Calculated properties

[PBEsol] Mn4CrNb5 (P4/mmm, #123): lowest zone-center optical phonon frequency (negative if imaginary) = 50.95 1/cm
[r2SCAN] ScAl2N3 (Cm), neutral F interstitial, 36-atom cell, from the pure elements: E_form = -0.85 eV
[PBEsol] SrAuZn2Sn (I4mm), Ge substituting for Sn, 11.1% Ge: average DOS within approximately ±0.4 eV of the Fermi level = 0.354 states/eV per atom
[r2SCAN] MoHfN2 (P312, #149), W_Mo (site 1 of 3), 1-in-9 replacement: average DOS within approximately ±0.4 eV of the Fermi level = 0.314 states/eV per atom
[HSE06] ZrRu3C (Pm-3m), Mo substituting for Zr, 1 in 8: average DOS within approximately ±0.4 eV of the Fermi level = 0.235 states/eV per atom
[r2SCAN] Cu3Au-type Cu3Pt(111) slab, 6.4 Å thin film (remark: doubtful): work function = 5.04 eV
[PET-OMat-S (machine-learned potential)] Sc4ZrRh5 (P4/mmm): single-crystal elastic constant C44 = 52.97 GPa, VRH Poisson's ratio = 0.325, longitudinal sound speed in the polycrystalline material = 5.241 km s⁻¹, isotropic aggregate V_S = 2.666 km s⁻¹, θ_D from the mean sound velocity = 345.1 K
[vdW-DF2] Cu3Nb2O8 (P-1), Zn substituting for Nb, 1 in 4 (remark: not the ground state): total spin magnetic moment of the cell = 2.999 Bohr magnetons, maximum local spin moment = 0.571 Bohr magnetons
[r2SCAN] NiPdF6 (R-3, #148), Cu_Ni, 1-in-4 replacement: total spin magnetic moment of the cell = 7 Bohr magnetons, maximum local spin moment = 1.706 Bohr magnetons
[vdW-DF3-opt1] NbTaVC3 (P3m1, #156), Hf_V (site 1 of 2), with 16.7% hafnium: average DOS within approximately ±0.4 eV of the Fermi level = 0.425 states/eV per atom
[PBEsol] α-V2O5 (Pmmn), H substituting for O (1-fold site), 1 in 20: lattice parameter a = 3.560 Å, unit-cell parameter b = 11.51 Å, length of lattice vector c = 4.259 Å, mean dopant–nearest-neighbour distance = 1.619 Å, per-atom volume change ΔV/V_0 = -1.913 %
[SevenNet-l3i5 (machine-learned potential)] Y4Mg6Si3Ge (P1): formation energy per atom = -0.46 eV per atom
[HSE12s] FeGaGe (Fddd), (010) surface, 8.5 Å film (remark: doubtful: it includes the strain energy of another functional's geometry): specific surface energy = 0.57 J/m^2
[HSE06] Ga2Mn2Sc2C (C2/m, #12): average DOS within approximately ±0.2 eV of the Fermi level = 0.223 states/eV per atom
[PET-OMat-S (machine-learned potential)] Al3Co (P42/mnm, #136): G_Hill = 63.84 GPa, E_Hill = 160.1 GPa, single-crystal elastic constant C11 = 209.9 GPa, single-crystal elastic constant C12 = 59.79 GPa, single-crystal elastic constant C13 = 79.03 GPa, single-crystal elastic constant C33 = 133.9 GPa
[r2SCAN] Zn2Mo3O8 (P63mc), Cr substituting for Zn (4-fold site), 1 in 4 (remark: doubtful: this method may have relaxed the cell to another structure than the given one): ΔE_sub = 0.23 eV
[HSE06] AuBa2O4(001) slab (I4/mmm, #139), 19.3 Å thin film (remark: doubtful: it includes the strain energy of another functional's geometry): specific surface energy = 0.51 J/m^2
[HSE06] PtHfSr2O6 (C2/m, #12), neutral V_O (5-fold site), 30-atom cell, μ_i = μ_i(pure element): E_form = 2.83 eV
[r2SCAN] NbHf4C4N (R-3m, #166), substitutional vanadium on the Hf site (next to 6 C), 1-in-16 replacement: lattice parameter a = 3.234 Å, length of lattice vector c = 39.44 Å, mean dopant-site bond length (CN = 6) = 2.251 Å, per-atom volume change ΔV/V_0 = -1.287 %
[WC] Al4Ru6MoCr (Amm2, #38): magnetic moment = 0.13 Bohr magnetons per atom
[PBEsol] Ca2Ti3PbO10 (P-1): V/N = 13.0 Å^3/atom
[MACE-MPA-0 (machine-learned potential)] PtHf2 (Fd-3m, #227): G_Hill = 33.56 GPa, E_Hill = 93.23 GPa, single-crystal elastic constant C11 = 177.2 GPa, single-crystal elastic constant C12 = 121.6 GPa, single-crystal elastic constant C44 = 38.06 GPa, VRH Poisson's ratio = 0.389
[r2SCAN] Sn4Ag (Ccce, #68): formation energy per atom = 0.14 eV per atom
[revTPSS] Cs2HOCl (P21/m), (010) surface, 9.3 Å film: calculated minimum vertical band gap = 3.594 eV